r²SCAN gives Al2TaNbO8 [Cm] a formation energy of -3.15 eV/atom. MS-PBEl gives Sr2ZnNAs [P21/m, monoclinic] (remark: doubtful: it includes the strain energy of another functional's geometry) a formation energy of -0.79 eV/atom. rVV10 predicts that a two-dimensional structure of Sb2SSeI2 [Pm, monoclinic] (1L) has a formation energy of -0.42 eV/atom. PBEsol predicts that Ag2Zn2InGaS6 [P1, triclinic] (remark: doubtful: it relaxed to a cell whose proportions differ from the given one's by over 8%) has a formation energy of -0.58 eV/atom. PBEsol predicts that Sr2PdAuIn4 [Amm2, orthorhombic] has a formation energy of -0.60 eV/atom. r²SCAN+D3(BJ)-ATM predicts that InGaO2 [R-3m] (remark: doubtful: it includes the strain energy of another functional's geometry) has a formation energy of -1.68 eV/atom. r²SCAN+D3(BJ) predicts that a two-dimensional structure of HfZrV2Se8 [C2/m, monoclinic] (1L) has a formation energy of -1.05 eV/atom. PET-OMat-S (machine-learned potential) gives Sc2TaC2 [C2/c, monoclinic] a formation energy of -0.63 eV/atom. MACE-MPA-0 (machine-learned potential) gives TiV6Mn2 [C2/m, monoclinic] a formation energy of -0.15 eV/atom. HSE06 gives Hf2TaIr [P4/mmm, tetragonal] (remark: doubtful: it includes the strain energy of another functional's geometry) a formation energy of -0.51 eV/atom. SevenNet-0 (machine-learned potential) gives Ni2MnFe [C2, monoclinic] a formation energy of 0.03 eV/atom. HSE06 predicts that Ba4CaTa3O12 [Im-3m, cubic] has a formation energy of -3.05 eV/atom. optPBE-vdW predicts that Pd6Au5Ag [P2/m, monoclinic] (remark: doubtful: it includes the strain energy of another functional's geometry) has a formation energy of -0.07 eV/atom. rVV10 predicts that a two-dimensional structure of Ti2PS2 [R-3m, rhombohedral] (1L) has a formation energy of -1.22 eV/atom. PBEsol gives ordered InP0.75Sb0.25 [R3m, rhombohedral] a formation energy of -0.13 eV/atom. PBEsol gives GaAl4PAs4 [Imm2, orthorhombic] a formation energy of -0.43 eV/atom. r²SCAN+SOC predicts that Zr2Rh2Ag [P4/mbm, tetragonal] has a formation energy of -0.63 eV/atom. r²SCAN+SOC predicts that Rh3In [Pmmn] (remark: doubtful: it includes the strain energy of another functional's geometry) has a formation energy of -0.18 eV/atom. BEEF-vdW predicts that Zr4ZnInC2 [P-6m2] (remark: doubtful: it includes the strain energy of another functional's geometry) has a formation energy of -0.63 eV/atom. r²SCAN+D3(BJ)-ATM+SOC predicts that In3Ga2PSb4 [R3m, rhombohedral] (remark: doubtful: it includes the strain energy of another functional's geometry) has a formation energy of -0.16 eV/atom. HSE06 gives BaCaC2O6 [P21/m, monoclinic] a formation energy of -2.37 eV/atom. mBEEF gives Sc9ZrIn2 [P4/mmm, tetragonal] (remark: doubtful: it includes the strain energy of another functional's geometry) a formation energy of -0.21 eV/atom. r²SCAN+D3(BJ)-ATM gives CaMg5Ag2 [Immm, orthorhombic] a formation energy of -0.13 eV/atom. HSE06 gives TiSnSb [Fddd, orthorhombic] (remark: doubtful: it includes the strain energy of another functional's geometry) a formation energy of -0.38 eV/atom.